DFT results

α-cristobalite SiO2(101) surface with 4.9 single silanol groups/nm², reaction O-WF5* + MeNH2 → O-WF4(NHMe)* + HF (co-reactant's ligand exchange; following O-H* + WF6 → O-WF5* + HF; the grafted W is bonded to one O of the surface), 1.63 nm² cell
functional: transition-state theory on r2SCAN+rVV10
remark: this method missed its lab check on barriers; a higher saddle may lie on the way; the products lie above the transition state
log10 of the rate constant of crossing the barrier in s⁻¹ (from the adsorbed state, 300 °C): 5.8
log10 of the rate constant of crossing the barrier in s⁻¹ (from the adsorbed state, 400 °C): 7.1

β-Si3N4(0001) with 6.0 NH2 and 6.0 NH per nm², etch step (*N)2SnF2 + HF(g) + H2O(g) → (*N)SnF3···*NH + H2O(g) (HF adding across the Sn-N back bond, with H2O as the proton's relay; once the site has reacted with 1 HF; Sn in place of the reacting Si atom; the site also has a dative bond to *NH2), 1.50 nm² cell
functional: transition-state theory on RPBE//r2SCAN+rVV10
remark: r2SCAN+rVV10 missed its lab check on barriers; a proton is already shared or passed in the adsorbed state
log10 of the rate constant of crossing the barrier in s⁻¹ (from the adsorbed state, 25 °C): -3.2
log10 of the rate constant of crossing the barrier in s⁻¹ (from the adsorbed state, 250 °C): 3.0
log10 of the rate constant of crossing the barrier in s⁻¹ (from the adsorbed state, 600 °C): 6.3